First-principles data

Q: What does DFT (r2SCAN) give for V₄C₃ [Cmmm, #65]?
A: The atomic volume is 9.9 Å^3/atom.

Q: What does Stillinger-Weber (force field) give for CdHgS₂ [Pmn2₁, #31]?
A: The atomic volume is 25.0 Å^3/atom.

Q: What does DFT (r2SCAN) give for Ba₂HfMnO₆ [Fm-3m, #225] (remark: not the ground state)?
A: The atomic volume is 13.0 Å^3/atom.

Task: estimate the r2SCAN+SOC result for Nb₅Mo₃ [P4/mmm, #123].
Answer: atomic volume 17.0 Å^3/atom